Calculations on hexagonal Nb2GaB (#194) with SevenNet-l3i5 (machine-learned potential) yield a volume of 15.4 Å³/atom. With HSE06, we obtain for SrMg5S6 (C2/m) a volume of 19.1 Å³/atom. Calculations on tetragonal Y2FeAl4Ga2 (#139) with PBEsol yield a volume of 17.7 Å³/atom. Calculations on Mg2Cd2S3Se (Pmmm) with PBEsol yield a volume of 19.5 Å³/atom. With PBEsol, we obtain for orthorhombic YCo2Ir3 (#65) a volume of 15.2 Å³/atom. Calculations on Pt2Cu3 (P42/m) with PET-OMAD-S (machine-learned potential) yield a volume of 12.9 Å³/atom. Calculations on trigonal HfMo2O8 (#164) with rev-vdW-DF2 yield a volume of 16.1 Å³/atom. With SevenNet-0 (machine-learned potential), we obtain for Ce2U2B3C5 (Pmm2) a volume of 12.2 Å³/atom.